Computed values

Q: What does v2-sregTM give for Ru3ZnGa2 (P4/mmm)?
A: The density of electronic states g(E) within roughly 0.2 eV on either side of the Fermi level is 1.085 states/eV per atom.